Computed values

Crystal	Space group	Theory	Hole mass (harmonic mean over directions) [m_e]	Shear modulus (Hill average) [GPa]	Young's modulus (Hill average) [GPa]	Poisson's ratio (Hill average)	Longitudinal speed of sound in a polycrystal [km/s]	Transverse speed of sound in a polycrystal [km/s]
Ba3CaS4	Cmmm	r2SCAN	0.596	27.98	70.15	0.254	4.645	2.668